Q: What does DFT-HSE06 give for SrHgTc2O8 [P-3m1, #164]?
A: The calculated band gap is 2.4 eV.